We ran DFT-PBE on vanadium on the Ti site in CNNbTi in P3m1 (1 in 9) and found that its density of states within about 0.4 eV of the Fermi energy is 0.332 states/eV per atom.

We ran DFT-PBEsol on BaSO3 in Pnma and found that its atomic volume is 16.1 Å^3/atom.

When a 2D slab of As3GeP3Si5 is calculated with DFT-PBE, the VBM depth below vacuum is 5.60 eV.

When CdS3Te2Zn4 in R3m is calculated with DFT-HSE06, the calculated direct band gap is 1.252 eV.